First-principles data

Compound & Symmetry & System & Theory & Input longitudinal modulus for the AMSET calculation [GPa] \\
\hline
Al$_{2}$HgGeSb$_{4}$ & I-42m & temperature: 600, bands: hse06, carriers: electrons, doping: 19 & strained cells' stresses (r2SCAN) & 90 \\
BiCaTe$_{4}$ & P-3m1 & temperature: 600, bands: hse06, carriers: holes, doping: 19 & strained cells' stresses (r2SCAN) & 40 \\
Sn$_{2}$SbTe$_{2}$ & R3m & temperature: 300, bands: hse06, carriers: electrons, doping: 19 & strained cells' stresses (r2SCAN) & 56 \\
Ba4PdP2 & I-42d & temperature: 600, bands: hse06, carriers: electrons, doping: 19 & strained cells' stresses (r2SCAN+rVV10) & 59 \\